MGGAC gives Nb4GaTe6Se2 (Imm2) a density of states within about 0.4 eV of the Fermi level of 0.396 states/eV per atom.

r2SCAN+rVV10 predicts that V substituting for Mo (site 2 of 3) in WMo3S2Se6 (Pm) (1 in 6) has a lattice constant a of 5.665 Å, a lattice constant b of 3.276 Å, a lattice constant c of 12.88 Å, a mean distance from the doped site to its 6 nearest neighbours of 2.472 Å and a change in volume per atom of -0.618 %.

r2SCAN+SOC gives the (10-11) surface of Sr4Te3 (R-3m) (11.9 Å film) (remark: doubtful: it includes the strain energy of another functional's geometry) a surface energy of 0.77 J/m².

PBEsol gives a neutral germanium vacancy (V_Ge) in Sn2GeSi9 (Pmm2) (48-atom cell, from the pure elements) (remark: doubtful: a label or description may not fit the structure that was computed) a defect formation energy of 1.27 eV.